Simulation summary

Within HSE06, KNH<sub>2</sub> (space group P2<sub>1</sub>/m, No. 11) is found to have a calculated energy band gap of 3.58 eV.
Within HSE06, K<sub>2</sub>MgNb<sub>2</sub>O<sub>4</sub>F<sub>6</sub> (space group Fmm2, No. 42) is found to have a calculated energy band gap of 3.45 eV.
cubic Na<sub>2</sub>WO<sub>4</sub> was studied in G0W0 with spin-orbit coupling, where its calculated energy band gap equals 7.85 eV.
Within HSE06, Ba<sub>7</sub>Ir<sub>2</sub>O<sub>12</sub> (space group R32, No. 155) is found to have a calculated energy band gap of 1.25 eV.
Within DD-r2SCANH with spin-orbit coupling, KCuU2V2O12 (space group P21/c) is found to have a calculated energy band gap of 3.67 eV.
AgRe8Te8Se8Cl31 (space group P1) was studied in HSE06+D3, where its calculated energy band gap equals 2.55 eV.
Within r2SCAN, Pd<sub>2</sub>Pt<sub>5</sub>Hg<sub>2</sub>Bi<sub>4</sub>Te<sub>2</sub> (space group R-3m, No. 166) is found to have a calculated energy band gap of 0.00 eV.
Sr5Nb2O10 (space group C2221) was studied in r2SCAN, where its calculated energy band gap equals 3.38 eV.
MgZnGa<sub>2</sub>Al<sub>2</sub>Te<sub>2</sub>Se<sub>6</sub> (space group C2, No. 5) was studied in HSE06, where its calculated energy band gap equals 2.69 eV.
Bi<sub>3</sub>CrGeVO<sub>12</sub> (space group P2<sub>1</sub>/m, No. 11) was studied in HSE06, where its calculated energy band gap equals 2.99 eV.
In<sub>2</sub>Te (space group P-3m1, No. 164) was studied in r2SCAN+rVV10, where its calculated energy band gap equals 0.00 eV.
NbV3O10 (space group P21) was studied in HSE06, where its calculated energy band gap equals 3.00 eV.